Simulation summary

Formula & Space group & System & Theory & Remark & Result \\
\hline
bare Cu(111) slab & - & reaction [C4H4N]* + Hf(NMe2)4 → NMe2* + [C4H4N]Hf(NMe2)3* (Hf(NMe2)4 = tetrakis(dimethylamido)hafnium) at a full inhibitor layer of pyrrole (bound by pyrrole → C4H4N* + ½ H2; 4.0 per nm²), simulation cell cross-section 1.48 nm² & rev-vdW-DF2//r2SCAN+rVV10 & not checked against measurements; a product has no bond to the surface, and might desorb & reaction energy to the adsorbed products, relative to the separated reactants -0.08 eV \\
ordered Sc$_{0.125}$Al$_{0.875}$N & Cm & P substituting for N, ordered compound, not a random alloy, Wyckoff site 2a, 4 × Al at d$_{avg}$ = 1.94 Å & DFT-HSE06 & - & minimum P–Al interatomic distance in charge state 0 2.24 Å; off-center displacement of P (charge state 0) 0.03 Å \\